DFT results

Calculations on CuAl2-type AgIn₂ (at a pressure of 0.5 GPa) with vdW-DF-cx yield a density of states N(E) averaged over approximately E_F ± 0.2 eV of 0.393 states/eV per atom.

Calculations on VTa₂NbC₄ [P4/mmm] with SevenNet-l3i5 (machine-learned potential) yield a B_0 of 337 GPa.

With PET-MAD-S 1.6 (machine-learned potential), we obtain for GaAl2SbP2 [Cm] a θ_D from the mean sound velocity of 378.7 K.

Calculations on ordered BeTe₀.₇₅Se₀.₂₅ [Amm2] (under biaxial strain of +2% in the (010) plane) with DFT-PBEsol (remark: without LO-TO splitting) yield a highest-frequency Γ mode without LO–TO splitting of 512 cm-1.

With DFT (r2SCAN), we obtain for Ga₃Al₂N₄Sb [Cm] a ΔE_f of -0.57 eV per atom.

Calculations on chalcopyrite AgAlTe₂ with hybrid DFT (HSE06) yield a calculated bandgap energy of 2.09 eV. Experimentally, it has a band gap of 2.2 eV (chalcopyrite).

With DFT (r2SCAN), we obtain for NbRhCu₄ [F4̄3m] (at a pressure of 9 GPa) a lowest q = 0 optical phonon frequency ν_opt (minus sign if imaginary) of 106.6 cm-1.

Calculations on CaAuZn₂Sn [I4mm] with PET-MAD-S 1.6 (machine-learned potential) (remark: without LO-TO splitting) yield a highest-frequency Γ mode without LO–TO splitting of 168 cm-1.

Calculations on RuPt2Zn [I-4m2] with hybrid DFT (HSE06) yield a lowest q = 0 optical phonon frequency ν_opt (minus sign if imaginary) of 129.0 cm-1.

With GFN1-xTB (tight binding), we obtain for ordered InAs₀.₇₅Sb₀.₂₅ [R3m] (under biaxial strain of -1.5% in the (0001) plane) an E_strain of 3.006 meV atom⁻¹ and a mean in-plane stress (negative in compression) of -1.090 GPa.

Calculations on Na₄AuI₂Cl [P2/m] with r2SCAN+D4 yield an average high-frequency dielectric constant of 3.585 and a n_∞ (orientational average) of 1.893.

Calculations on CsBeCl3 [C2/m] with DFT (r2SCAN) (remark: doubtful: two programs disagree under PBEsol) yield an a-axis lattice constant of 11.34 Å.

With BEEF-vdW, we obtain for PtGe₂ [Fm3̄m] (remark: without LO-TO splitting) a highest-frequency Γ mode without LO–TO splitting of 151 cm-1.

Calculations on ordered Al₀.₅Ga₀.₅O [Imm2] with mBEEF (remark: doubtful: it includes the strain energy of another functional's geometry) yield an enthalpy of mixing ΔH_mix from the Immm end members GaO and AlO of -60.03 meV atom⁻¹.

Calculations on AlB2-type CaSi₂ with HISS yield a density of states N(E) averaged over approximately E_F ± 0.2 eV of 0.423 states/eV per atom and a ⟨v_F⟩ of 7.892 10⁵ m/s.

With DFT-PBEsol, we obtain for Cs₂RbAlF₆ [Fm3̄m] a calculated bandgap energy of 6.71 eV.

Calculations on YAlO3 [Pnma] (-1.2% uniaxial strain along [100]) with DFT-PBEsol yield an E_strain of 1.089 meV atom⁻¹ and a σ_uniaxial (tensile > 0) of -2.874 GPa.

Calculations on InYO₂ [P6₃/mmc] (lattice parameters set to InBiO₂ values) with DFT (LDA) yield a calculated bandgap energy of 0.00 eV.

Calculations on TiSn₃S₅Se₃ [R3m] with DFT (r2SCAN) yield an electron effective mass of 0.53 m_0.

With hybrid DFT (HSE06), we obtain for BaPbWO₆ [P312] (at a pressure of 2 GPa) a calculated bandgap energy of 2.67 eV.

With hybrid DFT (HSE06), we obtain for Co2InGe2 [P-3m1] a calculated bandgap energy of 0.00 eV.

Calculations on SrAg2Zn [R-3m] with DFT-PBEsol yield a density of states N(E) averaged over approximately E_F ± 0.2 eV of 0.420 states/eV per atom, a ⟨v_F⟩ of 8.106 10⁵ m/s, a Voigt–Reuss–Hill shear modulus of 20.94 GPa, a VRH Young's modulus of 54.60 GPa, an elastic modulus C11 of 100.4 GPa and an elastic modulus C12 of 45.86 GPa.

Calculations on PbZn₃Se₄ [P4̄3m] (lattice parameters set to PbZn₃S₄ values) with hybrid DFT (HSE06) yield an avg. NN distance r_NN of 2.444 Å and a ⟨d_NN⟩ (Se site, 3-fold coordination) of 2.399 Å.

With vdW-DF-cx, we obtain for MgRh₆Si₄ [P6̄m2] a density of states N(E) averaged over approximately E_F ± 0.4 eV of 0.386 states/eV per atom.

Calculations on NaLi2AgI4 [I-42m] (-4.5% uniaxial strain along [110], other dimensions held) with TPSSh yield a calculated bandgap energy of 4.09 eV.

Calculations on ordered WNbGe₀.₅Si₃.₅ [P4mm] with HSE12 yield a density of states N(E) averaged over approximately E_F ± 0.4 eV of 0.183 states/eV per atom.

Calculations on ordered Si₀.₅Sn₀.₅ [Cm] (at a pressure of 1.5 GPa) with DFT (r2SCAN) yield a density of states N(E) averaged over approximately E_F ± 0.2 eV of 0.032 states/eV per atom.

With DFT (r2SCAN), we obtain for ordered Ga₀.₅Al₀.₅P [R3̄m] (under biaxial strain of +1% in the (0001) plane) an atomic volume of 21.1 Å³/atom.

Calculations on Mg₆AuAg [I4/mmm] with PET-OMat-S (machine-learned potential) yield an elastic modulus C44 of 45.09 GPa, a ν (Hill average) of 0.309, an aggregate compressional wave velocity V_P of 3.955 km/s, a transverse wave speed c_T in a polycrystalline solid of 2.078 km/s and a θ_D from the mean sound velocity of 254.4 K.

With DFT-PBEsol, we obtain for ordered In₀.₅Ga₀.₅Sb₀.₇₅As₀.₂₅ [C2] a Voigt–Reuss–Hill shear modulus of 26.57 GPa, a VRH Young's modulus of 67.71 GPa, a maximum zone-centre phonon frequency ω_max of the modelled cell of 235.0 cm-1, an enthalpy of mixing ΔH_mix from the I4̄2d end members InGaAs₂ and InGaSb₂ of 10.67 meV atom⁻¹, a ν (Hill average) of 0.274 and an empirically predicted hardness H_V of 4.012 GPa.

Calculations on ordered Mg₀.₂Cd₀.₈Se [I4̄] with PET-OMAD-S (machine-learned potential) yield an atomic volume of 27.7 Å³/atom.

With PET-OMAD-S (machine-learned potential), we obtain for RuPt₇ [Fm3̄m] (remark: without LO-TO splitting) a highest-frequency Γ mode without LO–TO splitting of 205 cm-1.